DFT results

Q: What does PBEsol give for Zr-site Nb in InTi$_{2}$ZrB (P2/m, monoclinic) (1 in every 6 substituted)?
A: The DOS within ~0.4 eV of E$_{F}$ is 0.692 states/eV per atom.

Task: estimate the HSE06 result for InNi$_{2}$La (P6$_{3}$/mmc, hexagonal).
Answer: DOS within ~0.4 eV of E$_{F}$ 0.555 states/eV per atom

Task: estimate the r2SCAN+SOC result for Y substituting for W in W (Im-3m) (1 in 32).
Answer: DOS within ~0.4 eV of E$_{F}$ 0.382 states/eV per atom

Task: estimate the PBEsol result for TaHf (Pm$\bar{3}$m, cubic).
Answer: DOS within ~0.4 eV of E$_{F}$ 1.637 states/eV per atom and ΔH$_{mix}$ from the Im$\bar{3}$m end members Ta and Hf 106.9 meV per atom

Q: What does PBEsol give for Al$_{2}$In (P$\bar{3}$m1, trigonal)?
A: The DOS within ~0.4 eV of E$_{F}$ is 0.423 states/eV per atom.

Task: estimate the PBEsol result for a neutral missing Pb atom in PbInRh$_{3}$S$_{2}$ (R$\bar{3}$m, rhombohedral) (28-site supercell).
Answer: DOS within ~0.4 eV of E$_{F}$ 0.470 states/eV per atom

Q: What does HISS give for Sn-site Bi (10-fold site) in Sn$_{4}$Ti$_{7}$ (C2/m, monoclinic) (1 in every 12 substituted)?
A: The DOS within ~0.4 eV of E$_{F}$ is 0.621 states/eV per atom.

Task: estimate the r2SCAN+SOC result for Rh-site Pd (11-fold site) in Rh$_{5}$TiAs (P4/mmm, tetragonal) (1 in every 20 substituted) (remark: doubtful: the average over energy may be far from the value at the Fermi level itself, and can even change the other way).
Answer: DOS within ~0.4 eV of E$_{F}$ 0.728 states/eV per atom

Q: What does r²SCAN give for Ir-site Pt (11-fold site) in In$_{2}$Ir$_{3}$Zr$_{2}$ (R$\bar{3}$m, rhombohedral) (with 16.7% platinum)?
A: The DOS within ~0.4 eV of E$_{F}$ is 0.342 states/eV per atom.

Q: What does r²SCAN give for Fe2PdAl2B2 (Cmmm)?
A: The DOS within ~0.4 eV of E$_{F}$ is 0.316 states/eV per atom, the spin polarisation in the vicinity of the Fermi level is -1.65 % and the largest on-site spin moment is 1.533 μ_B.

Q: What does PBEsol give for Zn-site Ga in ZnSc$_{4}$ (I4/mmm, tetragonal) (1 in every 5 substituted)?
A: The DOS within ~0.4 eV of E$_{F}$ is 1.417 states/eV per atom.

Q: What does AM05 give for Ag substituting for Pt in SrCa3Pt (Pm-3m) (25% Ag)?
A: The DOS within ~0.4 eV of E$_{F}$ is 0.730 states/eV per atom.

Q: What does AM05 give for In substituting for Zn (next to 3 Hf, 8 Ni and 3 Zn) in HfNi3Zn2 (P-3m1) (1 in 12)?
A: The DOS within ~0.4 eV of E$_{F}$ is 0.597 states/eV per atom.

Task: estimate the OFR2 result for Pd$_{8}$Ca$_{3}$Ba (P3m1, trigonal).
Answer: DOS within ~0.4 eV of E$_{F}$ 0.411 states/eV per atom

Task: estimate the HSE06 result for Au-site Pt (14-fold site) in Au$_{6}$CaSi$_{2}$ (P4/mmm, tetragonal) (1 in every 24 substituted).
Answer: DOS within ~0.4 eV of E$_{F}$ 0.230 states/eV per atom

Q: What does rMS-RPBEl give for TiMoAg3Al3 (Pmmm)?
A: The DOS within ~0.4 eV of E$_{F}$ is 0.673 states/eV per atom.

Task: estimate the optB88-vdW result for Zn$_{6}$Ru (Fm$\bar{3}$m, cubic).
Answer: DOS within ~0.4 eV of E$_{F}$ 0.348 states/eV per atom

Task: estimate the rVV10 result for a neutral Mo interstitial in MoReS3Te (Pm) (24-atom cell).
Answer: DOS within ~0.4 eV of E$_{F}$ 0.561 states/eV per atom

Q: What does PBEsol give for Fe8Pt3Ni (Pmmm)?
A: The DOS within ~0.4 eV of E$_{F}$ is 1.114 states/eV per atom, the spin polarisation in the vicinity of the Fermi level is -26.03 % and the largest on-site spin moment is 2.726 μ_B.

Q: What does MS1 give for Ta-site Sc (site 1 of 2) in TiTa$_{2}$SiC$_{4}$ (P3m1, trigonal) (1 in every 8 substituted)?
A: The DOS within ~0.4 eV of E$_{F}$ is 0.256 states/eV per atom.

Task: estimate the v2-sregTM result for Fe3MnY2Ge4 (C222).
Answer: DOS within ~0.4 eV of E$_{F}$ 0.708 states/eV per atom, spin polarisation in the vicinity of the Fermi level -34.44 % and largest on-site spin moment 2.337 μ_B

Task: estimate the rev-vdW-DF2 result for Hf-site Bi (next to 3 N) in Zr$_{3}$Hf$_{3}$CN$_{3}$ (Cm, monoclinic) (1 in every 9 substituted).
Answer: DOS within ~0.4 eV of E$_{F}$ 0.450 states/eV per atom

Q: What does PBEsol give for In$_{3}$HfSc$_{2}$ (P4/mmm, tetragonal)?
A: The DOS within ~0.4 eV of E$_{F}$ is 0.823 states/eV per atom.

Task: estimate the HSEsol result for CrMoW$_{2}$N$_{4}$ (P$\bar{6}$m2, hexagonal).
Answer: DOS within ~0.4 eV of E$_{F}$ 0.418 states/eV per atom